DFT results

* WPtS2Te2 (Cm): DFT (r2SCAN) theoretical E_gap 0.00 eV
* Cl9CsW3 (P-3), (0001) biaxial strain, ε = +1.6%: TPSS theoretical E_gap 0.00 eV
* ordered W0.25Mo0.75Se2 (Pmm2), (010) biaxial strain, ε = -0.75%: HSE06@PBE theoretical E_gap 1.36 eV
* C (Fd-3m): HSE06@PBE theoretical E_gap 5.22 eV; vs measured: band gap 5.4 eV (diamond, 298 K)
* HfPtSe2Te2, 2D form, ε_biax = +1.5% in plane: HSE06@PBE theoretical E_gap 0.70 eV
* GeS2Se2Sn, 2D form, ε_biax = +1.2% in plane: hybrid DFT (HSE06) theoretical E_gap 1.03 eV
* S4Te4VW3 (P3m1): PBE+D3(BJ) theoretical E_gap 0.00 eV
* MgSnO3 (R-3), R-3 order with 38% unlike pairs: HSE06@PBE theoretical E_gap 3.28 eV; vs measured: MgSnO3 (phase not stated): optical gap 3.38 eV (film, direct allowed, spray-deposited from 1:1 Mg:Sn solution, annealed at 500 C, Tauc plot)